Simulation summary

With r²SCAN+rVV10, we obtain for Zn3Fe2In4Te12 (I-42m) a shear modulus of 17 GPa and a Young's modulus E of 43 GPa.
With r2SCAN, we obtain for LaPd6Si3 (P4/mmm, No. 123) a formation energy of -0.57 eV/atom.
Calculations on Nb2VS9 (P21/m, No. 11) with r²SCAN+D4 yield a K0 of 42 GPa.
Calculations on RbN2 (Immm) with r2SCAN yield a formation energy of -0.17 eV/atom.